DFT results

formula; space group; method; remark; BeCu2Cl4–BeCu2Br4 mixing energy (I-42m endmembers as reference) [meV per atom]
Cu2BeBr2Cl2; Fmm2; PBEsol+D3(BJ); doubtful: it includes the strain energy of another functional's geometry; 2.052